According to HSE06, zinc titanium nitride [I-42d, #122] (carriers: electrons) has a minimum direct CB1–CB2 splitting near the CBM (HSE06, up to 5 eV) of 1.39 eV.